Calculated properties

Within DFT-PBE, RuLaKO4 (I4mm) is found to have a calculated bandgap of 0.00 eV.
Within DFT-PBE, Cd4Zn4S7Se (P3m1) is found to have an electron effective mass of 0.14 m_0.